Computed values

| Compound | Symmetry | Case | Functional | Remark | Net moment [μB per atom] |
|---|---|---|---|---|---|
| VCr2AlO6 | R3 | -1% biaxial strain in the (0001) plane | DFT-PBE | not the ground state | 0.8 |
| orthorhombic Sn₂FeMn₅ | Amm2, orthorhombic | under 15 GPa | DFT-PBE | - | 1.2 |
| trigonal FeTlCaF₆ | P3̄1c, trigonal | - | DFT-r2SCAN | - | 0.6 |
| tetragonal Nb₃Ru₃CN₅ | P4mm, tetragonal | - | DFT-r2SCAN | - | 0.1 |
| CdCl2-type nickel dichloride | - | (0001)-plane biaxial strain: -3%, cell clamped out of plane | PBE+D3(BJ) | - | 0.7 |
| SrCr2BiO6 | R3 | - | DFT-r2SCAN | - | 0.5 |
| monoclinic CoIr₂Ru | C2/m, monoclinic | - | WC | - | 0.3 |
| monoclinic chromium(II,III) fluoride (Cr₂F₅) | C2/c, monoclinic | - | DFT-PBEsol | - | 1.0 |
| VCuI2F | C2/m | at 1.5 GPa | DFT-PBEsol | - | 0.0 |
| rhombohedral Fe₂BiScO₆ | R3, rhombohedral | ferromagnetically ordered | DFT (LDA) | - | 0.6 |
| orthorhombic NbCrLiO₄ | Imma, orthorhombic | - | optB88-vdW | - | 0.3 |
| cubic RuSnLaKO₆ | F4̄3m, cubic | - | DFT-PBEsol | - | 0.2 |
| orthorhombic Co₃Fe₃Mn₂ | Pmm2, orthorhombic | +1.2% uniaxial deformation along [100] | DFT-PBE | doubtful | 0.3 |
| SrPbNd4O8 | Amm2 | +3% biaxial strain in the (010) plane | r²SCAN+rVV10 | - | 0.9 |
| tetragonal Pt₆NiGe | P4/mmm, tetragonal | - | DFT-PBEsol | - | 0.0 |
| α-MoCl3 | C2/m | - | r²SCAN+rVV10 | - | 0.0 |
| monoclinic SrEuO₂ | P2/m, monoclinic | - | DFT-PBE | - | 1.7 |
| trigonal MnCrP₂ | P3̄m1, trigonal | constrained to the CrMnAs₂ lattice | DFT-PBE | - | 1.4 |
| tetragonal MoCrO₆ | P4/mmm, tetragonal | under 5 GPa | DFT-PBEsol | - | 0.0 |
| rhombohedral perovskite lanthanum chromium oxide | - | - | revPBE | - | 0.0 |
| monoclinic Co₂FeMn | P2/m, monoclinic | +2% uniaxial deformation along [100] | DFT-PBE | - | 2.2 |
| rhombohedral V₂Hf₃CN₄ | R3m, rhombohedral | - | TPSS | doubtful | 0.0 |
| orthorhombic CrInO₃ | Pna2₁, orthorhombic | ferromagnetically ordered | PBE+U | - | 0.6 |
| L11 NiCu | R-3m | - | revPBE | - | 0.1 |